DFT results

## Ti2NiCoPd2Si2 (#6)
DFT-PBEsol results
average nearest-neighbor distance at the 8-coordinate Ti site: 2.622 Å